DFT results

Q: What does LAK on r2SCAN geometries give for a Ga atom (bonded to 4 O; 3.08 Å from the defect) at interstitial H (charge +1; as a hydroxyl; nearest metals Zn at 2.3 Å, In at 2.5 Å, Zn at 2.8 Å, In at 2.9 Å and Zn at 3.1 Å) in non-crystalline InGaZnO₄ formed by cooling at 270 kelvin per picosecond (remark: such values missed their lab check; a learned potential made the glass)?
A: The ⁷¹Ga QCC (C_Q) is 13.8 MHz.